Calculated properties

ScTiAg8 [P4/m] by OFR2 -> formation energy -0.1 eV per atom
Si2SnGe [Cc], -1% uniaxial strain along [001] by DFT-PBEsol -> volume 24 Å³ per atom